{"formula": "palladium silicide", "sg": "I4/mmm, #139", "xc": "DFT-r2SCAN", "rigidity modulus [GPa]": 45, "elastic modulus [GPa]": 124}
{"formula": "Ag3AuTe2", "sg": "I4132", "xc": "r²SCAN+rVV10", "rigidity modulus [GPa]": 13, "elastic modulus [GPa]": 36}
{"formula": "magnesium telluride", "sg": "F-43m, #216", "xc": "DFT-r2SCAN", "rigidity modulus [GPa]": 14, "elastic modulus [GPa]": 36}
{"formula": "CuBa2O2I", "sg": "P21/m, #11", "xc": "r²SCAN+U+rVV10", "rigidity modulus [GPa]": 12, "elastic modulus [GPa]": 33}
{"formula": "Sn3SbTe2", "sg": "Pnma, #62", "xc": "DFT-r2SCAN", "rigidity modulus [GPa]": 21, "elastic modulus [GPa]": 54}
{"formula": "Mg5SeS4", "sg": "R-3m, #166", "xc": "r²SCAN+rVV10", "rigidity modulus [GPa]": 56, "elastic modulus [GPa]": 136}
{"formula": "CuGeAsS", "sg": "R3m, #160", "xc": "r²SCAN+rVV10", "rigidity modulus [GPa]": 40, "elastic modulus [GPa]": 102}
{"formula": "Ge4Se3S", "sg": "P-1, #2", "xc": "r²SCAN+D4", "rigidity modulus [GPa]": 20, "elastic modulus [GPa]": 48}
{"formula": "SrLi2SiS4", "sg": "I-42m, #121", "xc": "r²SCAN+rVV10", "rigidity modulus [GPa]": 27.9, "elastic modulus [GPa]": 70.3}
{"formula": "InGeSe3", "sg": "R-3", "xc": "r²SCAN+rVV10", "rigidity modulus [GPa]": 18, "elastic modulus [GPa]": 46}
{"formula": "Cd5Na7", "sg": "C2/m, #12", "xc": "r²SCAN+rVV10", "rigidity modulus [GPa]": 8, "elastic modulus [GPa]": 20}
{"formula": "HgMg2S3", "sg": "Fdd2, #43", "xc": "DFT-r2SCAN", "rigidity modulus [GPa]": 19, "elastic modulus [GPa]": 51}
{"formula": "SrTi2Nb2O6", "sg": "P4/mmm", "xc": "DFT-r2SCAN", "rigidity modulus [GPa]": 103, "elastic modulus [GPa]": 264}
{"formula": "TlTeI3", "sg": "P1, #1", "xc": "r²SCAN+rVV10", "rigidity modulus [GPa]": 4, "elastic modulus [GPa]": 12}
{"formula": "V2TiO6", "sg": "P42/mnm, #136", "xc": "r²SCAN+U", "rigidity modulus [GPa]": 125, "elastic modulus [GPa]": 322}
{"formula": "MnLiCl3", "sg": "R-3, #148", "xc": "DFT-r2SCAN", "rigidity modulus [GPa]": 15, "elastic modulus [GPa]": 40}
{"formula": "α-copper metavanadate", "xc": "r²SCAN+U+rVV10", "rigidity modulus [GPa]": 50, "elastic modulus [GPa]": 129}
{"formula": "Ni2La2Te", "sg": "P-6m2, #187", "xc": "r²SCAN+rVV10", "rigidity modulus [GPa]": 17, "elastic modulus [GPa]": 47}
{"formula": "Fe5B3", "sg": "I4/mcm, #140", "xc": "DFT-r2SCAN", "rigidity modulus [GPa]": 150, "elastic modulus [GPa]": 369}
{"formula": "Cu2HgGeSeS3", "sg": "Cm", "xc": "r²SCAN+rVV10", "rigidity modulus [GPa]": 27, "elastic modulus [GPa]": 72}
{"formula": "SrCaO4", "sg": "C2, #5", "xc": "DFT-r2SCAN", "rigidity modulus [GPa]": 39, "elastic modulus [GPa]": 102}
{"formula": "FeGa2S4", "sg": "P-3m1", "xc": "r²SCAN+rVV10", "rigidity modulus [GPa]": 24, "elastic modulus [GPa]": 61}
{"formula": "BaP2", "sg": "P21/c, #14", "xc": "DFT-r2SCAN", "rigidity modulus [GPa]": 23, "elastic modulus [GPa]": 57}
{"formula": "Ag2In2Te3S", "sg": "C2", "xc": "r²SCAN+rVV10", "rigidity modulus [GPa]": 14, "elastic modulus [GPa]": 37}